| crystal | system | theory | remark | C_Q (e²qQ/h) of ⁷¹Ga [MHz] | EFG asymmetry parameter η |
|---|---|---|---|---|---|
| amorphous Ga-Zn-O with Ga:Zn = 5:1 | Ga atom (bonded to 5 O at 1.87 to 1.95 Å), defect-free, quenched sample 7 | r2SCAN | such values missed their lab check; a learned potential made the glass | 24.3 | 0.54 |